We ran HSE06 on r2SCAN+rVV10 geometries on a vacuum-separated HfO2 (110) slab containing 8 cation layers and constructed from the monoclinic structure (space group P21/c) (1 added O (peroxo) per side per 38 Å² cell) (remark: not checked against measurements; the k-mesh can miss a band edge) and found that its mean electron affinity χ of the two faces, referenced to the bulk conduction band minimum is 1.65 eV.
When a free-standing (001) film of 6 cation layers cut from polar orthorhombic (Pca21) HfO2 (polar axis c, 1×2 cell, with 2 × (OH⁻ added on the positive face and H⁺ added on the negative face), doped with 2 Nd for Hf and 1 O vacancy per 52 Å² cell, dopants in the outermost cation layer at the polarization's negative face) is calculated with one-shot HSE06 on r2SCAN+rVV10 orbitals and geometries (remark: the same calculation in r2SCAN+rVV10 missed its lab check; the doped film is only metastable with the dopants in the middle), the segregation energy from the film's middle (negative if favorable) is -0.561 eV per Nd.
When PH3 on trimethylsilylated α-cristobalite SiO2(101) (2.4 OSiMe3 and 2.4 OH per nm²) (intact molecule, surface coverage 0.61 nm^-2) is calculated with HSE06-D3//r2SCAN+rVV10 (remark: not checked against measurements; one of several forms of this termination), the adsorption energy, defined as E(adsorbate/surface) − E(surface) − E(free adsorbate) is -0.42 eV.
We ran r2SCAN+rVV10 on the reaction C6H15OSi* + H* → C6H16OSi at a full inhibitor layer of butyl(dimethylamino)dimethylsilane (bound by SiMe2(nBu)(NMe2) + H* → SiC6H15* + C2H7N; 2.7 per nm²) on amorphous Al2O3 with 7.2 OH per nm² (1.11 nm² cell) (remark: one patch of a glass that a learned potential made; the slab has a lower form) and found that its dTS(H–O) of the bond formed in the reaction is 1.19 Å, its O–H separation at the saddle point for the bond that breaks is 1.25 Å, its O–Al separation at the saddle point for the bond that breaks is 1.93 Å, its lower bound on the imaginary frequency of the transition state is 871 cm-1 and its ΔZPE‡ is -0.11 eV.
We ran HSE06//r2SCAN+rVV10 on the reaction O(g) → O(surface) on 4H-SiC(0001), with one H on each top Si atom, after adsorbing 24.4 O per nm² (surface area of 0.98 nm² per cell) (remark: r2SCAN+rVV10 missed its lab check on metals; a rebuilt layer, which a real surface needn't reach; on the hexagonally stacked one of this polytype's two terraces) and found that its average reaction energy from zero to this coverage is -6.27 eV.
When a free-standing α-PbO2-type (Pbcn) TiO2(100) slab with 4 cation layers (pristine surface, indexed using lattice parameters 4.5, 5.5 and 4.9 Å) is calculated with one-shot HSE06 on r2SCAN+rVV10 orbitals and geometries (remark: not checked against measurements; one-shot gaps come out too wide in this compound; the k-mesh can miss a band edge), the electron affinity E_vac − EC (avg. of both sides) is 4.40 eV and the calculated band-gap energy (counting any surface states) is 4.43 eV.
When the reaction Si-H + H2S → Si-SH + H2 of one molecule with one Si-H bond in Si36N22C28H54 model of a-SiCN:H at 39 at% H (at one 1.49 Å bond picked as typical, with the attacked Si bonded to H at 1.49, N at 1.73, N at 1.78 and C at 1.95 Å, and the leaving H to 1 Si, at the transition state) is calculated with r2SCAN+rVV10 (remark: the glass is a bond-switching model), the q_Bader(attacked Si) is 2.87 e, the leaving H Bader charge is -0.16 e, the Bader charge on the S atom of the molecule is -0.50 e and the AIM charge on the hydrogen atom being transferred is 0.00 e.
When the gas-phase reaction Ir(EtCp)(cod) + H2O → Ir(OH)(cod) + EtCpH (cod: 1,5-cyclooctadiene) is calculated with ωB97M(2)//PBE0-D3(BJ) (remark: not checked against measurements; the saddle lies below the separated products; the barrier from the reactants' complex may be much higher), the one-step barrier height in enthalpy at 298 K with respect to the free reactants is 133.8 kJ mol⁻¹.